Calculated properties

Formula	System	Method	50% quantile of the κ_L-weighted phonon frequency distribution for a 100 nm grain size [cm-1]	90% quantile of the κ_L-weighted phonon frequency distribution for a 100 nm grain size [cm-1]
CoCr2O4 spinel	absolute temperature 600 K	r2SCAN+U	125	290